Simulation summary

phonons alone in PBEsol, at 300 K gives HfCo2Si2 (I4/mmm) a 300 K mean free path of conduction electrons of 10.4 nm. r2SCAN+rVV10 predicts that intermetallic MgZrOs₂ (Fm-3m, #225) has a heat of formation of 0.0 eV per atom. DD-r2SCANH with spin-orbit coupling gives zinc squarate (I-4, #82) an offset of the lowest direct gap above the band gap computed with DD-r²SCANH of 0.40 eV. r2SCAN+rVV10 gives Sc₂VO₄(AsO₄) (I-4m2, #119) a heat of formation of -2.9 eV per atom. DFT (r2SCAN) gives NaCd(SCN)₃ (P6₃/m, #176) a mass per unit volume of 1.95 g/cm³, an energy above the lowest-energy combination of other phases of 301 meV per atom and an atomization energy per atom of 4.43 eV per atom. DFT (r2SCAN) predicts that intermetallic SrPdBi (Pnma, #62) has a heat of formation of -0.8 eV per atom. DFT (r2SCAN) gives ZrRhP (Pnma) a mass per unit volume of 8.15 g/cm³, an energy above the lowest-energy combination of other phases of -187 meV per atom, an atomization energy per atom of 6.23 eV per atom and a total density of states (TDOS) at EF of 0.08 per eV per atom. r2SCAN+rVV10 gives magnesium aluminum carbide (Mg₂AlC) (P-3m1, #164) a transport spin polarisation Pt (negative for minority spin) of 0.0 %, a root-mean-square band velocity at EF of 8.95 10⁵ m/s, a lowest plasma frequency ωp along any direction of 2.97 eV, a ρλ figure of merit of 20.4 10⁻¹⁶ Ω m², a resistivity–mean free path product along the most favorable axis of 16.4 10⁻¹⁶ Ω m² and a highest ρλ among the transport axes of 39.4 10⁻¹⁶ Ω m². r2SCAN+rVV10 gives Mg₇Si₃O₁₃ (P-43n, #218) a calculated Eg (direct) of 4.34 eV. DFT (r2SCAN) gives Sr₂CuSiH₂ (R3m, #160) a volume of 20 Å3/atom. DFT (r2SCAN) gives intermetallic SrHgTl₂ (P4/mmm, #123) a solar absorptance of a flat surface of 16 %, a quasi-static Q_LSPR (−ε1/ε2) at 532 nm of 3.24, a reflectance at 532 nm of 86 %, a luminous transmittance in daylight (10 nm film) of 42 % and a difference in reflectivity between polarization directions at a wavelength of 532 nm of 3 points. DFT (r2SCAN) predicts that Pr3Mg2Au3Pb (Amm2) has a volume of 25 Å3/atom. hybrid DFT (HSE06) gives Ag₂MgGeTe₄ (I-4, #82) a calculated energy band gap of 1.1 eV. DFT (r2SCAN) gives Mg2Ga5 (I4/mmm) a mass per unit volume of 5.09 g/cm³, an energy above the lowest-energy combination of other phases of -10 meV per atom, an atomization energy per atom of 2.65 eV per atom and a total density of states (TDOS) at EF of 0.23 per eV per atom. r2SCAN+rVV10 predicts that tin disulfide (Pnnm, #58) has a magnetic moment of 0.0 μ_B/atom. DFT (r2SCAN) gives magnesium ruthenium antimonide (MgRuSb) (P4/nmm, #129) a mass per unit volume of 7.00 g/cm³, an energy above the lowest-energy combination of other phases of -29 meV per atom, an atomization energy per atom of 3.88 eV per atom and a total density of states (TDOS) at EF of 0.61 per eV per atom.